{"formula": "gaseous BCl2(OiPr)⁻", "case": "doublet, anion of: dichloro(isopropoxy)borane", "xc": "ωB97X-D3(BJ)", "remark": "the ion is at best metastable", "net atomic charge of boron in the Hirshfeld scheme [e]": -0.08, "lowest Cl Hirshfeld atomic charge [e]": -0.31, "most positive stockholder (Hirshfeld) charge of any Cl atom [e]": -0.30, "total Hirshfeld charge of the OCH(CH₃)₂ fragment [e]": -0.31, "Hirshfeld atomic spin population of boron": 0.64, "lowest integrated spin density on a single Cl atom (Hirshfeld partitioning)": 0.10}
{"formula": "decomposition of surface-bound H₂O to surface-bound OH and hydrogen adatom on Rh(111)", "xc": "rev-vdW-DF2", "O-H bond length in the transition state (breaking bond) [Å]": 1.53, "magnitude of the TS imaginary frequency with the slab atoms held fixed [1/cm]": 895, "net Bader charge on the adsorbate in the activated complex [e]": -0.29, "zero-point energy correction to the forward activation energy [eV]": -0.21}
{"formula": "the reaction C2H5* → CH3CH* + H* on Si-terminated hexagonal MoSi2(10-11)", "xc": "rev-vdW-DF2", "remark": "not checked against measurements", "reaction energy relative to isolated adsorbed species, without coadsorbate interactions [eV]": -0.07}
{"formula": "α-quartz SiO2", "sg": "P3221", "case": "interstitial Si, net spin 1 μB at charge +3 and 0 μB at charge +2", "xc": "DD-r2SCAN", "remark": "one charge is never the lowest (negative U); an unsure charge correction", "ε(3+/2+) − E_v [eV]": 3.15, "E_c − ε(3+/2+) [eV]": 7.43}
{"formula": "an extra Zn atom in densified amorphous SiO2", "case": "Fermi level at mid-gap", "xc": "HSE06 on r2SCAN geometries", "remark": "not checked against measurements; the glass is a bond-switching model; no lower charge was tried", "minimum-energy charge state q [e]": 0.00}
{"formula": "O interstitial in 2:1:1 (In:Ga:Zn) amorphous In-Ga-Zn oxide", "case": "at a site where it rests at charge 0 as a peroxide ion, with O bonded to Zn at 2.09 Å, Zn at 2.13 Å, In at 2.36 Å, and O bonded to Ga at 1.95 Å, Zn at 2.08 Å, In at 2.36 Å, Fermi level at the conduction band minimum, against ½O2", "xc": "HSE06 (relaxed in HSE06)", "remark": "a learned potential made the glass; not checked against measurements, and a related check on crystals missed; one site in one model", "defect formation energy, q = 0 [eV]": 0.94}
{"formula": "low-density amorphous structure of InGaZnO₄ at 5.24 grams per cubic centimetre", "case": "Ga atom (bonded to 4 O; 1.98 Å from the defect) at an O vacancy holding one H (charge +1; as H on metal; the missing O was bonded to 1 In, 2 Ga and 1 Zn; nearest metals Ga at 2.0 Å, Ga at 2.0 Å, Zn at 2.1 Å, In at 2.4 Å and Zn at 3.7 Å)", "xc": "DFT-r2SCAN", "remark": "such values missed their lab check; a learned potential made the glass; the structure isn't a minimum in HSE06", "C_Q (e²qQ/h) of ⁷¹Ga [MHz]": -14.2, "asymmetry η_Q of the quadrupole coupling tensor": 0.67}
{"formula": "wurtzite GaN", "sg": "P6₃mc, No. 186", "case": "Wᵢ center, N↑ − N↓ equivalent to 0 μB at q = +4 and 1 μB at q = +3, higher-lying local minimum at q = +3", "xc": "DFT-r2SCAN", "remark": "such values missed their lab check", "energy released on relaxing charge state +4 from the equilibrium geometry of charge state +3 to its own [eV]": 0.83, "electron–phonon coupling strength (Huang–Rhys factor) in charge state +4, from the geometry of charge state +3": 33, "effective phonon energy ħΩ in charge state +4, along the +4/+3 configuration coordinate [meV]": 22, "energy released on relaxing charge state +3 from the equilibrium geometry of charge state +4 to its own [eV]": 0.83, "electron–phonon coupling strength (Huang–Rhys factor) in charge state +3, from the geometry of charge state +4": 34, "effective phonon energy ħΩ in charge state +3, along the +4/+3 configuration coordinate [meV]": 21}
{"formula": "H–Si(100)(2×1) with one Si–H bond per dimer atom", "case": "band of the antisymmetric C-H stretch of CH3 bonded to N (one mode per cell) at the reacting site after the step Si-H* + Hf(NEtMe)4 → Si-NEtMe* + HfH(NEtMe)3, in-plane cell area of 1.2 nm²", "xc": "r2SCAN+rVV10", "remark": "the product may have lower forms", "mean bond distance of the stretching bonds [Å]": 1.093, "bond-parallel Cartesian force constant k_∥ between the two bonded atoms [eV/Å²]": 29.6}
{"formula": "a-TiO₂ (4.1 OH/nm²)", "case": "reaction O-H* + Ru(tmm)(CO)3 → O-Ru(CO)3(tmm·H)* (Ru(tmm)(CO)3 = tricarbonyl(trimethylenemethane)ruthenium) at a full inhibitor layer of acetylacetone (enol) (bound by Hacac + OH* → C5H7O2* + H2O; 2.0 per nm²), surface cell area 1.46 nm², p = 10 Pa", "xc": "transition-state theory on rev-vdW-DF2//r2SCAN+rVV10", "remark": "not checked against measurements; from a constrained structure, not a true saddle; one patch of a glass that a learned potential made; the product can fall back, so it assumes a further step that takes 1 s; with estimated vibrations", "log10 of the net rate per site in s⁻¹ at 150 °C, ignoring competing reactions": -14.4, "log10 of the net rate per site in s⁻¹ at 250 °C, ignoring competing reactions": -14.4, "log10 of the net rate per site in s⁻¹ at 350 °C, ignoring competing reactions": -14.3}
{"formula": "gaseous MnI(CO)5⁺", "case": "doublet, cation of: pentacarbonyliodomanganese", "xc": "r2SCAN-D4//ωB97X-D3(BJ)", "electronic energy of the sextet relative to the doublet [eV]": 1.94}
{"formula": "orthorhombic AlHf", "sg": "Cmcm, No. 63", "case": "V_Al center", "xc": "RPBE", "remark": "the same calculation in r2SCAN missed its lab check on diffusion in compounds", "effective E_f of the defect in stoichiometric material at 300 °C [eV]": 2.00}